Task: estimate the r²SCAN+SOC result for the (001) surface of LaCuIn2 in Cmcm (10.9 Å film).
Answer: surface energy 1.0 J/m²